DFT results

BaSrZrSnO6 in F-43m, #216 / LDA (remark: doubtful: the cell and its end members may not have kept one structure) / excess enthalpy over a mechanical mixture of Fm-3m Ba2ZrSnO6 and Fm-3m Sr2ZrSnO6: 3.810 meV atom⁻¹